## aqueous cleavage of the Si-Cl bond of Si(SiH3)3-Cl (a cluster model of silicon after a halogen's etch) by water (helped by F⁻), 1 M etchant, +3 explicit H2O, direct reaction, no adduct formed
ωB97M-V/C-PCM//B3LYP-D4 results
remark: this method missed its lab check; another of the molecules may react from a side branch more easily; rough, as its top isn't a saddle
Gibbs energy barrier at 25 °C (largest rise from the reactants or any minimum reached first): 36.0 kJ/mol
log10 of the Eyring rate per bond in s⁻¹ (25 °C, 1 mol/L of etchant): 6.5

## cleavage of the Si-N bond in SiF3-NHSiF3 (a Si3N4 model cluster) by aqueous F⁻, 3 extra explicit H2O, [etchant] = 1 M, associative alternative to the lowest pathway found
PBE0-D3(BJ)/SMD//B3LYP-D4 results
remark: this method missed its lab check; ωB97M-V's Si-N barriers are far below those from measured etch rates
Gibbs energy barrier at 25 °C (largest rise from the reactants or any minimum reached first): 53.5 kJ/mol

## the aqueous cleavage of the Si-O bond of Si(OH)3-OSi(NH2)3 (a cluster model of silicon oxynitride) by HF with H3O⁺, 3 further explicit waters, etchant at 1 mol/L, its parts already together, associative path
r2SCAN-D4/SMD//B3LYP-D4 results
remark: this method missed its lab check
Gibbs energy barrier at 25 °C (largest rise from the reactants or any minimum reached first): 34.8 kJ/mol
log10 of the Eyring rate per bond in s⁻¹ (25 °C, 1 mol/L of preassociated etchant): 6.7

## aqueous reaction of the HF2⁻ ion with TiF3-NH2 (a model cluster for the oxidised surface of titanium nitride) that breaks the Ti–N bond, 1 M etchant, 3 more waters treated explicitly, bond from the metal to the incoming group forms first
ωB97M-V/SMD//B3LYP-D4 results
remark: this method missed its lab check; another path, with a much lower barrier, may be taken instead; the metal has fewer neighbors than in many solids, so may react far more easily than its film; the metal may hold too few waters; ωB97M-V's barriers on metals are below measured ones
Gibbs energy barrier at 25 °C (largest rise from the reactants or any minimum reached first): 45.5 kJ/mol
log10 of the Eyring rate per bond in s⁻¹ (25 °C, 1 mol/L of etchant): 4.8

## Si-Ge bond oxidation in an aqueous medium with H2O2 as the oxidizing agent (SiGe represented by a Si(OH)3-Ge(SiH3)3 cluster), 3 extra explicit H2O, [etchant] = 1 M, multistep oxidation, not the lowest path found
PBE0-D3(BJ)/SMD//B3LYP-D4 results
remark: this method missed its lab check; ωB97M-V's barriers for Ge and SiGe are far above those from measured etch rates
Gibbs energy barrier at 25 °C (largest rise from the reactants or any minimum reached first): 84.3 kJ/mol

## the aqueous cleavage of the Si-N bond of Si(NH2)(OH)2-NH2 (a cluster model of silicon nitride) by H2PO4⁻, 3 further explicit waters, etchant at 1 mol/L, associative path
PBE0-D3(BJ)/SMD//B3LYP-D4 results
remark: this method missed its lab check; ωB97M-V's Si-N barriers are far below those from measured etch rates
Gibbs energy barrier at 25 °C (largest rise from the reactants or any minimum reached first): 27.4 kJ/mol
log10 of the Eyring rate per bond in s⁻¹ (25 °C, 1 mol/L of etchant): 8.0

## Si–H bond cleavage in the silicon cluster model SiH(SiH3)F-H by OH⁻ in aqueous solution, 3 extra explicit H2O, [etchant] = 1 M, associative alternative to the lowest pathway found
ωB97M-V/SMD//B3LYP-D4 results
remark: this method missed its lab check; rough, as a constrained structure stands in for a saddle
Gibbs energy barrier at 25 °C (largest rise from the reactants or any minimum reached first): 54.6 kJ/mol

## reaction of HF with Ge(SiH3)(OH)F–SiH3 (model compound for SiGe) that cleaves the Ge–Si linkage in aqueous solution, 3 extra explicit H2O, [etchant] = 1 M, associative alternative to the lowest pathway found
ωB97M-V/SMD//B3LYP-D4 results
remark: this method missed its lab check; ωB97M-V's barriers for Ge and SiGe are far above those from measured etch rates
Gibbs energy barrier at 25 °C (largest rise from the reactants or any minimum reached first): 159.0 kJ/mol

## aqueous cleavage of the Si-Si bond of SiF3-SiH2CH3 (a cluster model of carbon-doped silicon) by F⁻, 3 additional explicit H₂O, etchant at 1 mol L⁻¹, associative reaction path
DLPNO-CCSD(T)/CBS//B3LYP-D4 plus ωB97M-V/SMD solvation results
remark: this method missed its lab check
Gibbs energy barrier at 25 °C (largest rise from the reactants or any minimum reached first): 108.3 kJ/mol
log10 of the Eyring rate per bond in s⁻¹ (25 °C, 1 mol/L of etchant): -6.2

## NH3-facilitated splitting of the Si–N linkage of Si(NHSiH3)(NH2)2-NH2 (a molecular model of silicon nitride) by water in aqueous media, 3 extra explicit H2O, [etchant] = 1 M, associative alternative to the lowest pathway found
PBE0-D3(BJ)/SMD//B3LYP-D4 results
remark: this method missed its lab check; ωB97M-V's Si-N barriers are far below those from measured etch rates
Gibbs energy barrier at 25 °C (largest rise from the reactants or any minimum reached first): 57.8 kJ/mol

## aqueous cleavage of the Si-N bond of Si(OPO(OH)2)(OH)2-NHSiH3 (a cluster model of nitride in phosphoric acid) by HF with HCl, 3 extra explicit H2O, [preassociated etchant] = 1 M, associative mechanism
ωB97M-V/C-PCM//B3LYP-D4 results
remark: this method missed its lab check; ωB97M-V's Si-N barriers are far below those from measured etch rates
Gibbs energy barrier at 25 °C (largest rise from the reactants or any minimum reached first): 19.8 kJ/mol
log10 of the Eyring rate per bond in s⁻¹ (25 °C, 1 mol/L of preassociated etchant): 9.3

## arsenic-doped silicon cluster model SiF3–AsH2 undergoing Si–As bond cleavage by HF2⁻ (aq), 3 extra explicit H2O, [etchant] = 1 M, associative alternative to the lowest pathway found
r2SCAN-D4/SMD//B3LYP-D4 results
remark: this method missed its lab check; rough, as a constrained structure stands in for a saddle
Gibbs energy barrier at 25 °C (largest rise from the reactants or any minimum reached first): 29.5 kJ/mol

## Ge–Si bond cleavage in Ge(SiH3)2(OH)-SiH3 (SiGe cluster model) by HF2⁻ and NH4⁺ in aqueous solution, 3 more waters included explicitly, 1 mol dm⁻³ etchant with its components already associated, proceeds directly with no adduct
r2SCAN-D4/SMD//B3LYP-D4 results
remark: this method missed its lab check; ωB97M-V's barriers for Ge and SiGe are far above those from measured etch rates
Gibbs energy barrier at 25 °C (largest rise from the reactants or any minimum reached first): 151.9 kJ/mol
log10 of the Eyring rate per bond in s⁻¹ (25 °C, 1 mol/L of preassociated etchant): -13.8

## the aqueous cleavage of the Ge-O bond of Ge(OH)3-OSiH3 (a cluster model of SiGe's oxide) by HF, no further explicit waters, etchant at 1 mol/L, associative path
PBE0-D3(BJ)/SMD//B3LYP-D4 results
remark: this method missed its lab check
Gibbs energy barrier at 25 °C (largest rise from the reactants or any minimum reached first): 73.4 kJ/mol
log10 of the Eyring rate per bond in s⁻¹ (25 °C, 1 mol/L of etchant): -0.1

## aqueous-phase scission of the tungsten–oxygen bond in WO2(OH)-OWO2OH (a molecular model for WO3) by the F⁻ ion, 1 M etchant, 3 more waters treated explicitly, bond from the metal to the incoming group forms first
ωB97M-V/C-PCM//B3LYP-D4 results
remark: this method missed its lab check; rough, as its top isn't a saddle; the metal has fewer neighbors than in many solids, so may react far more easily than its film; the metal may hold too few waters; ωB97M-V's barriers on metals are below measured ones; forms with a further bridge, which can be much lower, were left out
Gibbs energy barrier at 25 °C (largest rise from the reactants or any minimum reached first): 26.4 kJ/mol
log10 of the Eyring rate per bond in s⁻¹ (25 °C, 1 mol/L of etchant): 8.2

## H3O⁺-assisted cleavage of the Ti–O bond by HF in water for the Ti(OH)F2-OTi(OH)3 cluster model of TiO2, 3 extra explicit H2O, [preassociated etchant] = 1 M, via initial coordination of the entering group to the metal
PBE0-D3(BJ)/SMD//B3LYP-D4 results
remark: this method missed its lab check; the metal has fewer neighbors than in many solids, so may react far more easily than its film; the metal may hold too few waters; ωB97M-V's barriers on metals are below measured ones; forms with a further bridge, which can be much lower, were left out
Gibbs energy barrier at 25 °C (largest rise from the reactants or any minimum reached first): 53.6 kJ/mol
log10 of the Eyring rate per bond in s⁻¹ (25 °C, 1 mol/L of preassociated etchant): 3.4

## H3O⁺-assisted cleavage of the Ge–O bond by HF in water for the Ge(OGeH3)(OH)2-OGeH3 cluster model of GeO2, 3 extra explicit H2O, [preassociated etchant] = 1 M, associative mechanism
ωB97M-V/SMD//B3LYP-D4 results
remark: this method missed its lab check
Gibbs energy barrier at 25 °C (largest rise from the reactants or any minimum reached first): 27.0 kJ/mol
log10 of the Eyring rate per bond in s⁻¹ (25 °C, 1 mol/L of preassociated etchant): 8.1

## the aqueous cleavage of the Si-H bond of SiH(NH2)2-H (a cluster model of hydrogen-rich nitride or polysilazane) by OH⁻, 3 further explicit waters, etchant at 1 mol/L, associative path
ωB97M-V/C-PCM//B3LYP-D4 results
remark: this method missed its lab check
Gibbs energy barrier at 25 °C (largest rise from the reactants or any minimum reached first): 60.8 kJ/mol
log10 of the Eyring rate per bond in s⁻¹ (25 °C, 1 mol/L of etchant): 2.1

## the aqueous oxidation of the Ge-Si bond of Ge(SiH3)3-SiH3 (a cluster model of SiGe) by H2O2 with F⁻, 3 further explicit waters, etchant at 1 mol/L, its parts already together, an alternative to the lowest path found, multistep oxidation
r2SCAN-D4/SMD//B3LYP-D4 results
remark: this method missed its lab check; rough, as a constrained structure stands in for a saddle; ωB97M-V's barriers for Ge and SiGe are far above those from measured etch rates
Gibbs energy barrier at 25 °C (largest rise from the reactants or any minimum reached first): 55.1 kJ/mol

## HF-mediated cleavage, with HCl, of the Si–N bond in the SiO_xN_y cluster Si(OSiH3)(NH2)2–NHSiH3 in aqueous solution, 3 extra explicit H2O, [preassociated etchant] = 1 M, associative mechanism
ωB97M-V/SMD//B3LYP-D4 results
remark: this method missed its lab check; probably overstates the barrier, as another protonated group would leave first; ωB97M-V's Si-N barriers are far below those from measured etch rates
Gibbs energy barrier at 25 °C (largest rise from the reactants or any minimum reached first): 33.3 kJ/mol
log10 of the Eyring rate per bond in s⁻¹ (25 °C, 1 mol/L of preassociated etchant): 7.0

## aqueous-phase Si–N bond breaking by H3PO4 in silicon nitride modeled by the Si(OH)3-NHSiH3 cluster, 2 additional explicit H₂O, etchant at 1 mol L⁻¹, associative reaction path
r2SCAN-D4/SMD//B3LYP-D4 results
remark: this method missed its lab check; ωB97M-V's Si-N barriers are far below those from measured etch rates
Gibbs energy barrier at 25 °C (largest rise from the reactants or any minimum reached first): 30.4 kJ/mol
log10 of the Eyring rate per bond in s⁻¹ (25 °C, 1 mol/L of etchant): 7.5

## oxidation of the Ge–Si bond in Ge(SiH3)2(OH)-SiH3 (a cluster model of SiGe) by aqueous H2O2 in the presence of NH3, nonconcerted oxidation, 3 additional explicit H₂O, 1 M preformed etchant complex
PBE0-D3(BJ)/SMD//B3LYP-D4 results
remark: this method missed its lab check; ωB97M-V's barriers for Ge and SiGe are far above those from measured etch rates
Gibbs energy barrier at 25 °C (largest rise from the reactants or any minimum reached first): 49.6 kJ/mol
log10 of the Eyring rate per bond in s⁻¹ (25 °C, 1 mol/L of preassociated etchant): 4.1

## aqueous cleavage of the Si-O bond of Si(OSiH3)3-OH (a cluster model of SiO2) by OH⁻ with N(CH3)4⁺, 3 extra explicit H2O, [preassociated etchant] = 1 M, associative mechanism
r2SCAN-D4/SMD//B3LYP-D4 results
remark: this method missed its lab check
Gibbs energy barrier at 25 °C (largest rise from the reactants or any minimum reached first): 65.7 kJ/mol
log10 of the Eyring rate per bond in s⁻¹ (25 °C, 1 mol/L of preassociated etchant): 1.3

## H3PO4 cleavage of the Si-O bond in Si(CF3)(OH)2-OSiH3, a cluster model of a low-k film or silane monolayer, in aqueous solution, 3 extra explicit H2O, [etchant] = 1 M, associative alternative to the lowest pathway found
PBE0-D3(BJ)/SMD//B3LYP-D4 results
remark: this method missed its lab check
Gibbs energy barrier at 25 °C (largest rise from the reactants or any minimum reached first): 44.7 kJ/mol

## Si–H bond of SiH2(GeH3)–H, a SiGe cluster model, cleaved by HF2⁻ with NH4⁺ in water, 3 extra explicit H2O, [preassociated etchant] = 1 M, associative mechanism
r2SCAN-D4/SMD//B3LYP-D4 results
remark: this method missed its lab check
Gibbs energy barrier at 25 °C (largest rise from the reactants or any minimum reached first): 70.0 kJ/mol
log10 of the Eyring rate per bond in s⁻¹ (25 °C, 1 mol/L of preassociated etchant): 0.5

## the aqueous cleavage of the Si-C bond of Si(OH)3-CH2SiH3 (a cluster model of SiC or SiCO) by HF, 6 further explicit waters, etchant at 1 mol/L, dissociative path
ωB97M-V/C-PCM//B3LYP-D4 results
remark: this method missed its lab check
Gibbs energy barrier at 25 °C (largest rise from the reactants or any minimum reached first): 166.4 kJ/mol
log10 of the Eyring rate per bond in s⁻¹ (25 °C, 1 mol/L of etchant): -16.4

## reaction of HCl with GaF2(H2O)–NHGa(OH)2(H2O) (model compound for GaN) that cleaves the Ga–N linkage in aqueous solution, 3 extra explicit H2O, [preassociated etchant] = 1 M, via initial coordination of the entering group to the metal
LC-ωPBE-D3(BJ)/SMD//B3LYP-D4 results
remark: this method missed its lab check; the metal has fewer neighbors than in many solids, so may react far more easily than its film; the metal may hold too few waters; ωB97M-V's barriers on metals are below measured ones; forms with a further bridge, which can be much lower, were left out
Gibbs energy barrier at 25 °C (largest rise from the reactants or any minimum reached first): 69.1 kJ/mol
log10 of the Eyring rate per bond in s⁻¹ (25 °C, 1 mol/L of preassociated etchant): 0.7

## the aqueous cleavage of the Ge-N bond of GeF3-NH2 (a cluster model of the oxidised surface of a nitride of Ge) by OH⁻, 3 further explicit waters, etchant at 1 mol/L, associative path
LC-ωPBE-D3(BJ)/SMD//B3LYP-D4 results
remark: this method missed its lab check
Gibbs energy barrier at 25 °C (largest rise from the reactants or any minimum reached first): 49.8 kJ/mol
log10 of the Eyring rate per bond in s⁻¹ (25 °C, 1 mol/L of etchant): 4.1

## the aqueous cleavage of the Si-Si bond of Si(SiH3)3-SiH3 (a cluster model of silicon) by OH⁻ with N(CH3)4⁺, 3 further explicit waters, etchant at 1 mol/L, its parts already together, associative path
LC-ωPBE-D3(BJ)/SMD//B3LYP-D4 results
remark: this method missed its lab check
Gibbs energy barrier at 25 °C (largest rise from the reactants or any minimum reached first): 77.9 kJ/mol
log10 of the Eyring rate per bond in s⁻¹ (25 °C, 1 mol/L of preassociated etchant): -0.9

## Si-H bond oxidation by aqueous ClO⁻ (SiGe cluster model SiH(GeH3)2-H), multistep oxidation in 1 M etchant with 3 extra explicit solvent waters
ωB97M-V/SMD//B3LYP-D4 results
remark: this method missed its lab check; only the oxidant's O transfer was searched, and its Cl transfer may be much faster
Gibbs energy barrier at 25 °C (largest rise from the reactants or any minimum reached first): 100.4 kJ/mol
log10 of the Eyring rate per bond in s⁻¹ (25 °C, 1 mol/L of etchant): -4.8
log10 of the second-order Eyring rate constant per bond in L mol⁻¹ s⁻¹ (25 °C, dilute limit): -4.8

## Zr–N bond scission by H3PO4(aq) in the Zr(OH)3-NHZr(OH)3 cluster model of an oxidized Zr nitride surface, 1 M etchant, 3 more waters treated explicitly, bond from the metal to the incoming group forms first
r2SCAN-D4/SMD//B3LYP-D4 results
remark: this method missed its lab check; the metal has fewer neighbors than in many solids, so may react far more easily than its film; the metal may hold too few waters; ωB97M-V's barriers on metals are below measured ones; forms with a further bridge, which can be much lower, were left out
Gibbs energy barrier at 25 °C (largest rise from the reactants or any minimum reached first, even off the path): 58.2 kJ/mol
log10 of the Eyring rate per bond in s⁻¹ (25 °C, 1 mol/L of etchant): 2.6

## aqueous-phase Si–N bond breaking by H3PO4 in silicon nitride modeled by the Si(NH2)2(OH)-NHSiH3 cluster, 1 further explicit water, [etchant] = 1 M, associative path, not the lowest found
r2SCAN-D4/SMD//B3LYP-D4 results
remark: this method missed its lab check; the vibrations don't confirm a saddle; ωB97M-V's Si-N barriers are far below those from measured etch rates
Gibbs energy barrier at 25 °C (largest rise from the reactants or any minimum reached first): 32.5 kJ/mol